Calculated properties

Calculations on the (11$\bar{2}$0) surface of MgCd$_2$STe$_2$ (P3m1) (film 8.8 angstroms in thickness) with SG4 yield a calculated band gap of 1.71 eV.

With MACE-MPA-0 (machine-learned potential), we obtain for the (100) surface of Ag$_4$ZnIn$_2$ (C2/m) (film 5.8 angstroms in thickness) a surface energy of 0.54 J/m2.